We ran r2SCAN+rVV10 on Au(001) on top of Sr-terminated SrMoO3(001) and found that its W_sep is 1.46 J m-2, its adhesion work (no more than twice the surface energy of the metal) is 1.46 J m-2, its equilibrium contact angle is 87 ° and its vertical distance across the interface is 2.74 Å.
When an In2O3(110)/B(11-20) stack is calculated with r2SCAN+rVV10, the W_sep is 3.15 J m-2, the d_min (film–substrate) is 1.40 Å and the interface dipole barrier is 0.19 eV.